Simulation summary

compound & symmetry & method & result \\
\hline
Hf$_{2}$CoCu$_{3}$Al$_{2}$ & P3m1 & MACE-MPA-0 (machine-learned potential) & cell volume per atom 15.1 Å³/atom \\
Zr2Al3Ga & Fmmm & PBEsol & electronic density of states near the Fermi level (within about 0.4 eV) 0.440 states/eV per atom \\
Mg$_{2}$CuAl & P6$_{3}$/mmc & SevenNet-l3i5 (machine-learned potential) & lowest zone-center optical phonon frequency (negative if imaginary) 85.55 cm^-1 \\
Pt$_{3}$Pd$_{7}$ & Amm2 & PBEsol & cell volume per atom 14.6 Å³/atom \\